DFT results

With r2SCAN+U, we obtain for Sr3Fe3NbSi2O14 in P321 (at 300 K) an upper cut-off frequency enclosing 50% of the integrated spectral thermal conductivity κ(ω) of 68 cm-1 and an upper cut-off frequency enclosing 90% of the integrated spectral thermal conductivity κ(ω) of 307 cm-1.
With r²SCAN, we obtain for YSc<sub>3</sub>O<sub>6</sub> in P2<sub>1</sub>/m (T/K = 300) a median free path of the heat carriers of 19 nm, a median group speed of heat-conducting phonon modes of 3.8 km/s and a τ<sub>median</sub> of heat-conducting phonons of 4.7 ps.
With HSE, we obtain for the XPS Cu 2p3/2 signal of monoclinic Cu<sub>2</sub>SiS<sub>3</sub> an E<sub>B</sub> referred to the valence-band maximum (VBM) of 929.68 eV.
With r²SCAN, we obtain for Sr<sub>2</sub>ScAlO<sub>5</sub> in Ima2 a maximum e<sub>33</sub> over all directions of 0.69 C m⁻², a maximum longitudinal piezoelectric strain coefficient of 4.6 pC/N, a largest shear piezoelectric modulus d of 8.5 pC/N, an absolute value of the hydrostatic piezoelectric modulus d<sub>h</sub> of 4.5 pC/N, a maximum longitudinal g coefficient of 33.3 mV m/N and a largest electromechanical coupling k_t² of 1.8 %.
Calculations on Mg3TeO6 in R-3 with r²SCAN yield a low-frequency dielectric constant of 8.7.
With r²SCAN, we obtain for FeNi<sub>3</sub> in P6<sub>3</sub>/mmc an average self-force constant of Fe of 153 N/m and an average self-force constant of Ni of 167 N/m.
Calculations on free holes in Nd<sub>4</sub>Cu<sub>2</sub>O<sub>7</sub> in C2/m with r2SCAN + spin-orbit coupling yield a Seebeck coefficient at 300 K and a carrier concentration of 1e+18 cm⁻³ of 686 μV/K, a Seebeck coefficient at 300 K and a carrier concentration of 1e+19 cm⁻³ of 488 μV/K, a Seebeck coefficient at 300 K and a carrier concentration of 1e+20 cm⁻³ of 289 μV/K and a Seebeck coefficient at 300 K and a carrier concentration of 1e+21 cm⁻³ of 99 μV/K.
With r²SCAN, we obtain for ordered CuIn<sub>0.5</sub>Ga<sub>0.5</sub>Se<sub>2</sub> in I-42m a volume of 23.1 Å³ per atom.